interstitial O near the interface of amorphous Al2O3 on amorphous SiO2 (5.5 Å into the amorphous Al2O3 from interface 2, bonded to 1 O at charge +2, bonded to 2 Al at charge -2) was studied in hybrid DFT (HSE06) (remark: one site in one model; includes a wider rearrangement of the stack; not converged with the cell's size; this method missed its lab check; includes rebonding), where its charge transition level above the a-Al₂O₃ VBM for +1 → 0, at the fixed geometry of the initial charge state equals 3.48 eV, its lattice relaxation energy following the vertical +1 → 0 transition equals 1.87 eV, its charge transition level above the a-Al₂O₃ VBM for 0 → +1, at the fixed geometry of the initial charge state equals -0.06 eV, its lattice relaxation energy following the vertical 0 → +1 transition equals 1.68 eV and its offset ΔQ of the potential energy minima in the configuration coordinate diagram, +1/0 equals 5.7 amu^½ Å.